dissociative electron attachment to gas-phase CClBr3 yielding Br⁻ and CClBr2 | PBE0-D3(BJ)//ωB97X-D3(BJ) (remark: not checked against measurements) | thermochemical threshold energy at 0 K -1.11 eV
2H-molybdenum disulphide, Cr_i | HSE (remark: a lower state may be missing; less sure for a partly filled d or f shell; this method missed its lab check) | transition level above valence band (+2/+1) 0.32 eV | transition level below conduction band (+2/+1) 1.13 eV
ZrO2 in the polar orthorhombic Pca2_1 phase, stress-free, uniform polarization reversal with oxygen crossing the cation planes, through Pbcm | DFT-LDA (remark: not checked against measurements) | switching barrier 130.7 meV per formula unit | spontaneous polarization (half the charge switched along c) 66.1 μC/cm²
the aqueous equilibrium [HfF2(OH)2(H2O)2] ⇌ [HfF2(OH)3(H2O)]⁻ + H⁺ | DLPNO-CCSD(T)/CBS//B3LYP-D4 plus ωB97M-V/SMD solvation with no outer waters and a literature proton hydration energy (remark: the same calculation in ωB97M-V/SMD missed its lab check; the method's mean absolute error on like measurements is 4.4 log units) | pKa at 25 °C 8.5
wurtzite zinc(II) oxide, (V_O–Cu_Zn) defect complex, charge +2, spin 1/2, about Cs symmetry, nucleus: Zn with 4 O at 1.95 to 2.01 Å, 3.15 Å from the atom with the most spin, mean of 2 alike | r²SCAN on HSE06 geometries | quadrupole coupling eQVzz/h of ⁶⁷Zn 9.15 MHz | net spin on the atom (in its Voronoi cell) 0.008 electrons
amorphous In-Ga-Zn oxide (In:Ga:Zn = 2:1:1), H that isn't a hydroxyl's at interstitial H (charge 0; with a neutral H atom or a hole on O) | LAK on r²SCAN geometries (remark: a learned potential made the glass; such forms are almost never the stable ones; some sites ionize in HSE06) | isotropic ¹H hyperfine coupling (mean over 5 sites) 768 MHz | isotropic ¹H hyperfine coupling (lowest of 5 sites) 543 MHz | isotropic ¹H hyperfine coupling (highest of 5 sites) 1115 MHz | scatter (1σ) of the isotropic ¹H hyperfine coupling (over 5 sites) 219 MHz
SiF2 adsorbed on the (131) surface of C54-phase TiSi2 with mixed Si/Ti termination (lattice parameters a < b < c) | optB88-vdW//rev-vdW-DF2 (remark: the same calculation in rev-vdW-DF2 missed its lab check on binding energies) | harmonic free energy of adsorption at 10 Pa (200 °C) -1.12 eV | harmonic free energy of adsorption at 10 Pa (300 °C) -0.86 eV | harmonic free energy of adsorption at 10 Pa (400 °C) -0.60 eV
SiClF* → SiCl* + F* on the Si-terminated Mo3Si(110) surface | RPBE//rev-vdW-DF2 (remark: not checked against measurements) | reaction energy (each species adsorbed separately) -0.05 eV
freestanding rutile-type TiO2 (P42/mnm) nanosheet with (110) faces and a thickness of 4 cation layers, 1:1 replacement of oxygen by NH, 2 per side in a 38 Å² (2×1) cell | r²SCAN+rVV10 (remark: not checked against measurements) | effective coordination number in cation layer 1 (counted from the surface, mean of both faces) 5.1 | effective coordination number in cation layer 2 (counted from the surface, mean of both faces) 5.8
a-InGaZnO4 (cooling rate 270 K/ps), Zn atom (bonded to 4 O; 3.82 Å from the defect) at an O vacancy (charge +2; the missing O was bonded to 2 In and 1 Ga; nearest metals Ga at 1.9 Å, In at 2.4 Å, In at 2.6 Å, Ga at 3.5 Å and Ga at 3.5 Å) | HSE06 on r²SCAN geometries (remark: such values missed their lab check; a learned potential made the glass) | quadrupole coupling C_Q of ⁶⁷Zn -22.3 MHz
antipolar orthorhombic (Pbca) HfO2 doped with 6.25 cat.% Ti, coherent with the (001) plane of the polar phase at -3% biaxial strain, in its own most stable orientation, one SQS supercell (Hf30Ti2O64) | DFT-LDA (remark: not checked against measurements) | energy relative to the polar Pca21 film -94.1 meV per formula unit
N2O(ads) → N2(ads) + O(ads) on the Cu(111) surface | rev-vdW-DF2 (remark: the saddle is mainly another motion than the bond's breaking) | N-O distance in the transition state (breaking bond) 1.31 Å | magnitude of the transition state's imaginary frequency (rigid slab) 86 cm-1 | net Bader charge on the adsorbate in the transition state -0.67 e | zero-point correction to the forward barrier -0.05 eV
the reaction SiH4* + I* → SiH3* + HI* on Si-terminated ZrSi2(021) (axes c < a < b) | r²SCAN+rVV10//rev-vdW-DF2 (remark: the same calculation in rev-vdW-DF2 missed its lab check) | activation barrier from the separately adsorbed reactants 1.66 eV
gaseous Mn(O2CH)2, name: bis(formato)manganese | ωB97M-V//ωB97X-D3(BJ) | change in the cation's energy on relaxing from the neutral's geometry -1.59 eV
aminated m-HfO2(001) with 3.8 bridging NH2/nm² and 3.8 bridging OH/nm², Cl atom (in ClMoO2; bonded to Mo; accepting an H bond from N) of the adsorbed product of the step N-H* + MoO2Cl2 → N-MoO2Cl* + HCl, adsorbate coverage of 0.95 per nm² | r²SCAN ΔSCF on r²SCAN+rVV10 geometries (remark: not checked against measurements; the surface is metastable, as it has a lower form; the product may have lower forms) | core-level Cl 2p3/2 binding-energy shift (relative to Cl bonded to Mo in gaseous MoO2Cl2) -3.60 eV | initial-state part of the Cl 2p3/2 shift (relative to Cl bonded to Mo in gaseous MoO2Cl2) -2.25 eV | final-state (screening) part of the Cl 2p3/2 shift (relative to Cl bonded to Mo in gaseous MoO2Cl2) -1.35 eV
monoclinic P21/c ZrO2 co-doped with Lu (3.12%) and Ta (3.12%) on the cation sublattice, 0 GPa, Zr30LuTaO64 quasirandom supercell, single configuration | DFT-LDA (remark: not checked against measurements) | calculated band gap (counting any defect levels) 3.51 eV
hafnium-doped P6₃mc ZnO with 2.08% substitution on the zinc sublattice (8.8×10²⁰ dopant atoms/cm³), periodically doped with neutral impurities, r2SCAN cell parameters from before doping, excluding SOC | r²SCAN (remark: not checked against measurements) | dopant scattering potential for electrons (rms matrix element times cell volume, between states 0.60 Å⁻¹ apart and 1.05 eV from the band edge) 18 eV Å³
gaseous BiCl, name: bismuth monochloride | PBE0-D3(BJ)//ωB97X-D3(BJ) (remark: not checked against measurements) | vertical ionization energy 8.24 eV | adiabatic ionization energy 8.21 eV | vertical electron affinity 1.45 eV | adiabatic electron affinity 1.64 eV | anion vertical detachment energy 1.66 eV
rutile stannic oxide, Si_Sn | r²SCAN | Bader charge of the Si atom (defect charge 0) 3.29 e
4H-silicon carbide (space group #186), Ni_Si, at the h site of Si, total magnetic moment 1 μ_B for q = +1 and 2 μ_B for q = 0 | HISS (remark: such values missed their lab check) | relaxation energy (charge +1, from the geometry of charge 0) 0.29 eV | Huang Rhys factor (charge +1, from the geometry of charge 0) 4.7 | effective phonon energy (charge +1, along the +1/0 configuration coordinate) 51 meV | relaxation energy (charge 0, from the geometry of charge +1) 0.33 eV | Huang Rhys factor (charge 0, from the geometry of charge +1) 5.1 | effective phonon energy (charge 0, along the +1/0 configuration coordinate) 55 meV
XeF2(ads) on bare α-phase Al2O3(0001), coverage 0.73 per nm², reacted: split into Xe (on Al) and 2 × F (on Al), 2 Xe-F bonds opened | ωB97M-V//r²SCAN+rVV10 (remark: not checked against measurements; other products may be lower) | reactive adsorption energy from the gas (negative if exothermic) -3.04 eV
NH2 on Ru(0001) at an initial Cp coverage of 1.9 nm⁻², slab cell with a surface area of 1.59 nm² | r²SCAN+rVV10//rev-vdW-DF2 (remark: the same calculation in rev-vdW-DF2 missed its lab check on clean surfaces) | formation energy (against NH3(g) and H2(g)) -0.71 eV
silicon-I, Re_i, ground-state configuration in each charge state | r²SCAN | transition level above valence band (+1/0) 0.50 eV | pressure coefficient of the transition level's height above the valence band (+1/0) -12 meV/GPa | pressure coefficient of the transition level's depth below the conduction band (+1/0) -6 meV/GPa [observed: Si (Fd-3m): defect level below the conduction band 0.35 eV (for Re, donor, probably interstitial)]
gas-phase reaction MgCp2(AsH3) → MgCp2 + AsH3 | ωB97M(2)//PBE0-D3(BJ) (remark: not checked against measurements; a ligand is only loosely held) | bond dissociation enthalpy at 298 K 7.3 kJ/mol